According to transition-state theory on rev-vdW-DF2//r2SCAN+rVV10 (no better than guessing on published processes), the initial uptake of bis(cyclopentadienyl)cobalt after the inhibitor (dimethylamino)trimethylsilane (100 Pa; a layer with a one-molecule gap in each cell wherever it stays) on pristine Cu(111) compared to a-SiO2 with a surface OH density of 4.1 per nm² (precursor partial pressure 10 Pa) (remark: this method missed its lab check on sticking probabilities; first steps on ideal surfaces, not a film's selectivity; one patch of a glass that a learned potential made; the slab has a lower form; this approach missed its lab check on selectivity; uptake on Cu(111) may be too high; uptake on SiO2 may be too high) has a log10 of the uptake rate ratio of Cu(111) to SiO2 at 150 °C of 12.2 and a log10 of the uptake rate ratio of Cu(111) to SiO2 at 250 °C of 9.9.